DFT results

Crystal & System & Theory & Remark & Arithmetic mean of the Voigt and Reuss bulk moduli [GPa] & Hill-averaged shear modulus [GPa] \\
\hline
polar orthorhombic (Pca21) HfO$_{2}$ with Gd on 12.5% of the cation sites and F on 6.25% of the anion sites & stress-free, one quasi-random Hf28Gd4O60F4 cell & r2SCAN+rVV10 & not checked against measurements & 218 & 107 \\
La-Mo co-doped m-ZrO$_{2}$ (P21/c), 12.5 cat% La and 6.25 cat% Mo & stress-free, one quasi-random Zr26La4Mo2O64 cell & r2SCAN+rVV10 & not checked against measurements; the monoclinic phase is strongly distorted & 138 & 60 \\
Y,Si-codoped polar orthorhombic (Pca2_1) ZrO$_{2}$ with Y on 12.5% and Si on 6.25% of the cation sites and compensating vacancies on 3.12% of the O sites & stress-free, one quasi-random Zr26Y4Si2O62 cell & r2SCAN+rVV10 & not checked against measurements & 190 & 80 \\
La:HfO$_{2}$, monoclinic P21/c, with 12.5% of the cations replaced by La filling adjacent cation planes one by one perpendicular to the polar-phase a axis, and compensating vacancies on 3.12% of the O sites & stress-free, Hf28La4O62 cell & r2SCAN+rVV10 & not checked against measurements & 193 & 84 \\
polar Pca2₁ phase of HfO$_{2}$ with 6.25 cat.% Si and 6.25 cat.% Ti & stress-free, one quasi-random Hf28Si2Ti2O64 cell & GGA-PBEsol & not checked against measurements; the polar phase is strongly distorted; uncertain, as one strain is very soft & 152 & 65 \\
magnesium and niobium co-doped tetragonal-phase ZrO$_{2}$ (P42/nmc), at 6.25% and 12.5% of cation sites, respectively & stress-free, one quasi-random Zr26Nb4Mg2O64 cell & r2SCAN+rVV10 & not checked against measurements & 183 & 58 \\
polar Pca2₁ phase of HfO$_{2}$ with 3.12 cat.% La and 3.12 cat.% V & stress-free, one quasi-random Hf30LaVO64 cell & HSE & not checked against measurements & 181 & 97 \\
monoclinic Hf$_{0.25}$Zr$_{0.75}$O$_{2}$ (P21/c) alloyed with Si at 3.12% of the metal sites & stress-free, one quasi-random Zr24Hf7SiO64 cell & r2SCAN+rVV10 & not checked against measurements & 202 & 89 \\